Formula  Space group  System  Functional  Lattice constant a [Å]  Lattice constant c [Å]  Density [g/cm³]  Mean distance to the nearest neighbour [Å]  Shortest distance from Sn to its first shell of neighbours [Å]  Longest distance from Sn to its first shell of neighbours [Å]
Si<sub>3</sub>Ge<sub>2</sub>Sn  I-4m2, tetragonal  uniaxial strain ∥ [001]: -2.4%  DFT-r2SCAN  4.047  16.73  4.220  2.429  2.577  2.577